First-principles data

* rhombohedral Cd3MgSe3Te [R3m]: DFT (PBEsol) θD from elastic constants 181.7 K